gaseous SePhCl⁺, doublet, cation of: chloro(phenyl)selenium by ωB97X-D3(BJ) => distance from central Se to ligand C 1.834 Å, Se–Cl distance 2.090 Å, ∠C–Se–Cl 104 °